DFT results

| crystal | space group | system | theory | result |
|---|---|---|---|---|
| (1 0 0) Fe3Ir surface | Pmmn, no. 59 | 8.0 Å thin film | HSE06 | density of states within about 0.2 eV of the Fermi level 0.349 states/eV per atom; spin polarisation near the Fermi level -35.79 %; largest spin moment on one atom 3.316 μB |
| IrPTe | Pbca | (001) surface, 6.1 Å film | TASK | ionization energy 5.1 eV |